1. ordered Ga$_{0.2}$Al$_{0.8}$P (I$\bar{4}$), +1.6% (001) biaxial strain, out-of-plane dimension fixed: PET-OMAD-S+D3(BJ) (machine-learned potential) elastic strain energy 5.888 meV per atom, mean in-plane stress σ$_∥$ (positive = tensile) 2.875 GPa
2. boron nitride (P$\bar{6}$m2), -3% uniaxial deformation along [1$\bar{1}$00]: r2SCAN+rVV10 elastic strain energy 22.68 meV per atom, uniaxial normal stress (compression negative) -27.79 GPa
3. Cu2Sc2STe3 (C2), +1% biaxial strain in the (100) plane: r2SCAN+D3(BJ) elastic strain energy 1.373 meV per atom, mean in-plane stress σ$_∥$ (positive = tensile) 0.953 GPa
4. silver aluminum diselenide (P$\bar{4}$m2), (001) biaxial strain, ε = +0.75%: r2SCAN+SOC elastic strain energy 0.556 meV per atom, mean in-plane stress σ$_∥$ (positive = tensile) 0.489 GPa
5. In$_5$GaP$_5$As (P3m1), (11$\bar{2}$0) biaxial strain, ε = -1%: PET-OMat-S (machine-learned potential) elastic strain energy 1.911 meV per atom, mean in-plane stress σ$_∥$ (positive = tensile) -1.197 GPa
6. MgCdTeS (Pm), under +5.4% shear between [001] and [010]: PET-MAD-S 1.6 (machine-learned potential) elastic strain energy 2.734 meV per atom, shearing stress (τ) 0.576 GPa
7. Cd$_3$HgZn$_2$Te$_6$ (Cm), (100) biaxial strain, ε = +1%: r²SCAN elastic strain energy 0.943 meV per atom, mean in-plane stress σ$_∥$ (positive = tensile) 0.455 GPa
8. InAlN2 (R3m), -0.8% biaxial strain in the (10-10) plane: r²SCAN elastic strain energy 1.881 meV per atom, mean in-plane stress σ$_∥$ (positive = tensile) -2.699 GPa
9. B$_2$PAs (I$\bar{4}$2d), -4.5% axial strain along [110] at fixed cross-section: GFN1-xTB (tight binding) elastic strain energy 30.32 meV per atom, uniaxial normal stress (compression negative) -18.17 GPa
10. Pb$_3$SeTe$_2$ (Immm), +2% (001) biaxial strain, out-of-plane dimension fixed: r²SCAN elastic strain energy 8.313 meV per atom, mean in-plane stress σ$_∥$ (positive = tensile) 1.916 GPa
11. LiIn$_2$SbTe$_2$ (I$\bar{4}$m2), (110) biaxial strain, ε = -0.75%: GGA-PBEsol elastic strain energy 0.433 meV per atom, mean in-plane stress σ$_∥$ (positive = tensile) -0.283 GPa
12. LuAl$_2$Si$_2$ (P$\bar{3}$m1), (0001) biaxial strain, ε = -1.6%: PET-OMat-S (machine-learned potential) elastic strain energy 4.589 meV per atom, mean in-plane stress σ$_∥$ (positive = tensile) -2.389 GPa